- RuH(PF$_3$)$_2$* dissociation to Ru(PF$_3$)$_2$* + H* at the (0001) surface of ruthenium: harmonic transition-state theory on rev-vdW-DF2 (remark: this method missed its lab check on barriers; a bond is so stretched that an adsorbate may be little more than its pieces; a ligand is bound by another atom than usual) log10 of the rate constant of the forward reaction in s⁻¹ at 200 °C 9.8, log10 of the rate constant of the forward reaction in s⁻¹ at 300 °C 10.4, log10 of the rate constant of the forward reaction in s⁻¹ at 400 °C 10.8
- the reaction CH3C* → CH3* + C* on W(110): harmonic transition-state theory on optB88-vdW//rev-vdW-DF2 (remark: the same calculation in rev-vdW-DF2 missed its lab check on barriers) log10 of the rate constant of the forward reaction in s⁻¹ at 200 °C -4.9, log10 of the rate constant of the forward reaction in s⁻¹ at 300 °C -1.7, log10 of the rate constant of the forward reaction in s⁻¹ at 400 °C 0.5, log10 of the site-normalized backward rate constant in s⁻¹ at unit coverages, 300 °C -0.1
- MoOF$_4$* dissociation to MoF$_4$* + O* at the (110) surface of molybdenum: harmonic transition-state theory on RPBE//rev-vdW-DF2 (remark: the barrier may be too low, as DFT didn't follow the whole path; it probably has a faster way to split) log10 of the rate constant of the forward reaction in s⁻¹ at 200 °C 11.7, log10 of the rate constant of the forward reaction in s⁻¹ at 300 °C 11.9, log10 of the rate constant of the forward reaction in s⁻¹ at 400 °C 12.0, log10 of the site-normalized backward rate constant in s⁻¹ at unit coverages, 300 °C 3.3, log10 of the reaction probability per gas-surface collision at 300 °C 0.0
- Mo(OH)_ads + H_ads -> Mo_ads + H$_2$O_ads on Mo$_3$Si(110) (Si-terminated): harmonic transition-state theory on rev-vdW-DF2 (remark: this method missed its lab check on barriers; the saddle is only one stage's, and another may be higher; DFT didn't follow the whole path) lg(k$_f$/s⁻¹) at 200 °C, site-normalised, unit coverages -6.1, lg(k$_f$/s⁻¹) at 300 °C, site-normalised, unit coverages -2.8, lg(k$_f$/s⁻¹) at 400 °C, site-normalised, unit coverages -0.5, log10 of the site-normalized backward rate constant in s⁻¹ at unit coverages, 300 °C 5.8
- breakdown of CNH$_2$ already adsorbed on Si-terminated NiSi$_2$(111) into NH$_2$* and adsorbed C: harmonic transition-state theory on RPBE//rev-vdW-DF2 log10 of the rate constant of the forward reaction in s⁻¹ at 200 °C 2.5, log10 of the rate constant of the forward reaction in s⁻¹ at 300 °C 4.3, log10 of the rate constant of the forward reaction in s⁻¹ at 400 °C 5.6, log10 of the site-normalized backward rate constant in s⁻¹ at unit coverages, 300 °C 2.1
- the reaction AlHCl2* → AlHCl* + Cl* on Co(0001): harmonic transition-state theory on rev-vdW-DF2 (remark: this method missed its lab check on barriers; a bond is so stretched that an adsorbate may be little more than its pieces; the path may not begin at the reactant's pose) log10 of the rate constant of the forward reaction in s⁻¹ at 200 °C 12.5, log10 of the rate constant of the forward reaction in s⁻¹ at 300 °C 12.4, log10 of the rate constant of the forward reaction in s⁻¹ at 400 °C 12.4
- hydrogen transfer from CH$_3$CH* to the Sc/Si-terminated ScSi(010) surface (c < a < b axis convention) to give CH$_3$C* and H*: harmonic transition-state theory on RPBE//rev-vdW-DF2 log10 of the rate constant of the forward reaction in s⁻¹ at 200 °C 3.2, log10 of the rate constant of the forward reaction in s⁻¹ at 300 °C 4.8, log10 of the rate constant of the forward reaction in s⁻¹ at 400 °C 6.0, log10 of the site-normalized backward rate constant in s⁻¹ at unit coverages, 300 °C 3.5
- surface decomposition of Al(CH$_3$)Cl* to Al(CH$_3$)* + Cl* on the Al termination of Al$_3$Ti(110): harmonic transition-state theory on r²SCAN+rVV10//rev-vdW-DF2 (remark: the same calculation in rev-vdW-DF2 missed its lab check on barriers) log10 of the rate constant of the forward reaction in s⁻¹ at 200 °C 10.1, log10 of the rate constant of the forward reaction in s⁻¹ at 300 °C 10.5, log10 of the rate constant of the forward reaction in s⁻¹ at 400 °C 10.9, log10 of the site-normalized backward rate constant in s⁻¹ at unit coverages, 300 °C 12.2